Formula	Case	Method	Remark	Δ_rE for separately adsorbed species [eV]
cyclo[C(CHC)CH(O)CCHCHCH]* → cyclo[C(CHC)CCHCHCCH(O)]* + H* on Ru(10-15)	-	rev-vdW-DF2	not checked against measurements	0.11
reaction MoCp(CO)* → Mo(Cp)* + CO* on Mo(110)	-	optB88-vdW//rev-vdW-DF2	this method puts whole depositions too far uphill; close to its periodic image, so may depend on the cell's size	0.50
the reaction Al(N(CH3)2)(Me-amd)* → Al(N(CH3)2)* + Me-amd* on Al/Ni-terminated NiAl(110)	Me-amd: N,N'-dimethylacetamidinate	r2SCAN+rVV10//rev-vdW-DF2	this method puts whole depositions too far uphill	0.97
Ir(111)-mediated conversion of Ir(cyclo[C(CH2)CHCHCHCH])(1,3-CHD)* to Ir(1,3-CHD)* and cyclo[C(CH2)CHCHCHCH]*	chd: 1,3-cyclohexadiene	optB88-vdW//rev-vdW-DF2	this method puts whole depositions too far uphill	-0.62